Task: estimate the PET-OMat-S (machine-learned potential) result for La replacing Nb in wolframite InNbO4 (sublattice concentration 1/4).
Answer: substitutional energy 3.2 eV

Q: What does DFT (PBEsol) give for rhombohedral Mn2Fe2Co(0001) (space group R-3m) (d_slab = 9.9 Å)?
A: The surface energy γ is 3.0 J/m².